Simulation summary

## CS2 in Pna2_1, at 1.5 gigapascals
PBEsol+D3(BJ) results
remark: doubtful: it includes the strain energy of another functional's geometry
enthalpy relative to the Pnma phase: 5.95 meV atom⁻¹